| Compound | Space group | Method | Mean atomic volume [Å3/atom] |
|---|---|---|---|
| tetragonal LiAl4InS4Se4 | P-42m, No. 111 | PET-OMAD-S (machine-learned potential) | 22.9 |